Computed values

Q: What does vdW-DF2 give for MgZn4S3Se2 [Imm2]?
A: The hole mass (harmonic mean over directions) is 0.362 m_e.

Task: estimate the r2SCAN result for GaScY₆N₈ [P2/m] (+1.5% isotropic strain within the (001) plane).
Answer: hole mass (harmonic mean over directions) 0.419 m_e, energy relative to the unstrained cell 7.066 meV/atom and mean in-plane stress, positive in tension 5.606 GPa

Task: estimate the r2SCAN+SOC result for Mo₃Se₂S₂Te₂ [Cm].
Answer: hole mass (harmonic mean over directions) 0.986 m_e

Q: What does SCAN give for delafossite AgAlO2 [R-3m] (remark: doubtful)?
A: The hole mass (harmonic mean over directions) is 1.113 m_e.

Task: estimate the LDA result for Zn₃BeSe₄ [P4̄3m] ([001] axis strained by +3%, remaining dimensions unchanged).
Answer: hole mass (harmonic mean over directions) 0.280 m_e

Task: estimate the LDA result for Cd₃ZnTeSe₃ [R3m].
Answer: hole mass (harmonic mean over directions) 0.143 m_e

Q: What does rev-vdW-DF2 give for AlInSi2Te6 [P312] (remark: doubtful: two programs disagree under rev-vdW-DF2)?
A: The hole mass (harmonic mean over directions) is 0.483 m_e.

Task: estimate the PBEsol result for HgInLaS₃ [Cmcm] ([100] axis strained by +1%, remaining dimensions unchanged).
Answer: hole mass (harmonic mean over directions) 0.511 m_e, energy relative to the unstrained cell 0.336 meV/atom and uniaxial stress, positive in tension 0.467 GPa

Task: estimate the SCAN result for potassium hexafluorostannate (K₂SnF₆) [Fm3̄m] (remark: doubtful).
Answer: hole mass (harmonic mean over directions) 3.963 m_e

Q: What does AK13 give for GaYF₆ [Fm3̄m] (remark: doubtful)?
A: The hole mass (harmonic mean over directions) is 5.032 m_e.

Q: What does MS2 give for KMg4Sb3 [R-3m]?
A: The hole mass (harmonic mean over directions) is 0.314 m_e.

Task: estimate the HSE06 result for Ti₂Ba₃O₃S₄ [P6₃] (remark: doubtful).
Answer: hole mass (harmonic mean over directions) 3.787 m_e

Q: What does r2SCAN give for Zn₂Cd₃MgS₆ [P3m1] ((112̄0) in-plane biaxial strain of -3%, no out-of-plane cell relaxation)?
A: The hole mass (harmonic mean over directions) is 0.603 m_e and the mean in-plane stress, positive in tension is -5.044 GPa.

Q: What does r2SCAN+rVV10 give for silicon monotelluride (SiTe) [Cmc2₁] (under uniaxial strain of +0.75% in the [001] direction) (remark: doubtful)?
A: The hole mass (harmonic mean over directions) is 0.395 m_e.

Task: estimate the SCAN result for KCsNH₅ [Cm] (remark: doubtful).
Answer: hole mass (harmonic mean over directions) 7.030 m_e

Task: estimate the r2SCAN-L result for Au2AlBSe4 [I-4] (on the lattice of Ag2AlBSe4).
Answer: hole mass (harmonic mean over directions) 0.750 m_e

Q: What does r2SCAN give for Ca₄As₂ClI [R3̄m] (ordered R3̄m structure with 20% unlike-atom pairs)?
A: The hole mass (harmonic mean over directions) is 0.708 m_e and the energy relative to the R-3m order with 40% unlike pairs is 182.4 meV/atom.

Q: What does PBEsol give for Hg₂PdK₂Cl₈ [C2/m] (+3% isotropic strain within the (100) plane)?
A: The hole mass (harmonic mean over directions) is 2.800 m_e, the energy relative to the unstrained cell is 2.595 meV/atom and the mean in-plane stress, positive in tension is 0.581 GPa.

Q: What does LDA give for C6H5BrN2 [P-1] (at 4 GPa) (remark: doubtful)?
A: The hole mass (harmonic mean over directions) is 4.806 m_e.

Task: estimate the rVV10 result for face-centered cubic argon (pressurized to 2 GPa) (remark: doubtful).
Answer: hole mass (harmonic mean over directions) 1.677 m_e

Task: estimate the LAK result for tristrontium aluminate (Sr₃Al₂O₆) [I4/mmm] ((100) in-plane biaxial strain of +2.4%, no out-of-plane cell relaxation).
Answer: hole mass (harmonic mean over directions) 1.135 m_e

Task: estimate the r2SCAN+D3(BJ) result for fluorine (F) [Fmmm] (remark: doubtful).
Answer: hole mass (harmonic mean over directions) 2.992 m_e

Q: What does TASK give for LuBaTe₂Br [P4/mmm]?
A: The hole mass (harmonic mean over directions) is 0.419 m_e.

Task: estimate the r2SCAN result for AlSr2NbO6 [P4/mmm] (remark: doubtful).
Answer: hole mass (harmonic mean over directions) 1.374 m_e